Computed values

crystal, symmetry, method, result
monoclinic NaGe2VO6, C2/c, r2SCAN+U, average phonon frequency of the Na atoms 188 cm^-1; average phonon frequency of the Ge atoms 301 cm^-1; average phonon frequency of the V atoms 291 cm^-1; average phonon frequency of the O atoms 474 cm^-1
Cu2HgSnSe4, Pmn21, r2SCAN+rVV10, phonon band center 130 cm^-1; Debye temperature θD from the average phonon frequency 250 K; largest frequency gap in the phonon band structure 18 cm^-1; zero-point energy correction 24.3 meV atom⁻¹; heat capacity per unit mass at constant volume and 298 K 0.251 J g⁻¹ K⁻¹
hexagonal Ga2S3, P61, DFT (r2SCAN), average phonon frequency of the Ga atoms 180 cm^-1; average phonon frequency of the S atoms 262 cm^-1
beta-MoB, -, DFT (r2SCAN), average phonon frequency of the Mo atoms 213 cm^-1; average phonon frequency of the B atoms 566 cm^-1
orthorhombic La2O2(O2), Immm, DFT (r2SCAN), average phonon frequency of the La atoms 144 cm^-1; average phonon frequency of the O atoms 348 cm^-1
monoclinic SrAs3, C2/m, r2SCAN+rVV10, average phonon frequency of the Sr atoms 108 cm^-1; average phonon frequency of the As atoms 155 cm^-1
orthorhombic ordered LaTe2Se0.5S0.5, Amm2, r2SCAN+rVV10, average phonon frequency of the La atoms 104 cm^-1; average phonon frequency of the Te atoms 98 cm^-1; average phonon frequency of the Se atoms 137 cm^-1; average phonon frequency of the S atoms 188 cm^-1
monoclinic Pb2HgO2Cl2, C2/m, r2SCAN+rVV10, average phonon frequency of the Pb atoms 76 cm^-1; average phonon frequency of the Hg atoms 92 cm^-1; average phonon frequency of the O atoms 381 cm^-1; average phonon frequency of the Cl atoms 116 cm^-1
hexagonal Ba3MnTi2O9, P63mc, r2SCAN+U, average phonon frequency of the Ba atoms 112 cm^-1; average phonon frequency of the Mn atoms 319 cm^-1; average phonon frequency of the Ti atoms 315 cm^-1; average phonon frequency of the O atoms 399 cm^-1
tetragonal CdAs2, I4122, r2SCAN+rVV10, average phonon frequency of the Cd atoms 93 cm^-1; average phonon frequency of the As atoms 169 cm^-1
rhombohedral Ag6ZnF12, R-3, DFT (r2SCAN), average phonon frequency of the Ag atoms 119 cm^-1; average phonon frequency of the Zn atoms 192 cm^-1; average phonon frequency of the F atoms 220 cm^-1
Cs5AuBr4, I4/mmm, r2SCAN+rVV10, average phonon frequency of the Cs atoms 54 cm^-1; average phonon frequency of the Au atoms 37 cm^-1; average phonon frequency of the Br atoms 69 cm^-1
orthorhombic CaSeO4, Cmce, DFT (r2SCAN), average phonon frequency of the Ca atoms 207 cm^-1; average phonon frequency of the Se atoms 342 cm^-1; average phonon frequency of the O atoms 446 cm^-1
orthorhombic BaF2, Pnma, DFT (r2SCAN), average phonon frequency of the Ba atoms 107 cm^-1; average phonon frequency of the F atoms 212 cm^-1
monoclinic BaSn(OH)6, P21/c, DFT (r2SCAN), average phonon frequency of the Ba atoms 95 cm^-1; average phonon frequency of the Sn atoms 196 cm^-1; average phonon frequency of the O atoms 393 cm^-1; average phonon frequency of the H atoms 1658 cm^-1
cubic PbSe2, Pa-3, r2SCAN+rVV10, average phonon frequency of the Pb atoms 59 cm^-1; average phonon frequency of the Se atoms 116 cm^-1
Ba2HfTiO6, P4mm, DFT (r2SCAN), average phonon frequency of the Ba atoms 110 cm^-1; average phonon frequency of the Hf atoms 163 cm^-1; average phonon frequency of the Ti atoms 318 cm^-1; average phonon frequency of the O atoms 385 cm^-1
orthorhombic CuNiAuO4, Imma, r2SCAN+U, average phonon frequency of the Cu atoms 149 cm^-1; average phonon frequency of the Ni atoms 231 cm^-1; average phonon frequency of the Au atoms 176 cm^-1; average phonon frequency of the O atoms 403 cm^-1
orthorhombic Dy3ReO7, C2221, DFT (r2SCAN), average phonon frequency of the Dy atoms 138 cm^-1; average phonon frequency of the Re atoms 190 cm^-1; average phonon frequency of the O atoms 430 cm^-1
rhombohedral GaCr3VTe8, R3m, r2SCAN+rVV10, phonon band center 137 cm^-1; Debye temperature θD from the average phonon frequency 262 K; largest frequency gap in the phonon band structure 16 cm^-1; zero-point energy correction 25.4 meV atom⁻¹; heat capacity per unit mass at constant volume and 298 K 0.239 J g⁻¹ K⁻¹
AgSi2BO6, C2/c, DFT (r2SCAN), average phonon frequency of the Ag atoms 92 cm^-1; average phonon frequency of the Si atoms 597 cm^-1; average phonon frequency of the B atoms 828 cm^-1; average phonon frequency of the O atoms 543 cm^-1
rhombohedral Co3InSnS2, R-3m, DFT (r2SCAN), average phonon frequency of the Co atoms 219 cm^-1; average phonon frequency of the In atoms 112 cm^-1; average phonon frequency of the Sn atoms 123 cm^-1; average phonon frequency of the S atoms 318 cm^-1
Ba4Se3S, R-3m, r2SCAN+rVV10, average phonon frequency of the Ba atoms 88 cm^-1; average phonon frequency of the Se atoms 111 cm^-1; average phonon frequency of the S atoms 170 cm^-1
monoclinic SrGaSbO5, C2/c, DFT (r2SCAN), average phonon frequency of the Sr atoms 140 cm^-1; average phonon frequency of the Ga atoms 254 cm^-1; average phonon frequency of the Sb atoms 247 cm^-1; average phonon frequency of the O atoms 456 cm^-1